* Lu4O3Se3 (Cm), at the lattice parameters of Lu4O3S3: GGA-PBE mean NN distance 2.324 Å, mean first-shell distance at the Se site 2.823 Å
* Ge5Si (P-3m1), -3% (0001) biaxial strain: Tersoff (force field) volume per atom 21.1 Å3/atom
* Li12Bi4SO11 (Amm2): r²SCAN density of states N(E) averaged over approximately EF ± 0.4 eV 0.177 states/eV per atom
* Al2NP (R3m), -1.5% (0001) biaxial strain: PET-MAD-S 1.6 (machine-learned potential) strain-induced change in total energy 4.933 meV per atom, ⟨σ∥⟩ (tension positive) -3.595 GPa
* Sn2SeS3, two-dimensional structure, biaxially strained in plane by +0.75%: r²SCAN VBM depth below vacuum 6.90 eV
* Si7C4Ge3 (R3m), at 6 GPa: GFN1-xTB (tight binding) density of states N(E) averaged over approximately EF ± 0.4 eV 0.221 states/eV per atom
* Pb2ZnO3 (C2/m): PBEsol+D3(BJ) (remark: doubtful) orientationally averaged effective hole mass (harmonic average) 1.087 m0
* 4H-BaMnO3 (P63/mmc), +1.5% biaxial strain in the (11-20) plane: GGA-PBEsol (remark: not the ground state) conduction-band effective mass 0.66 m0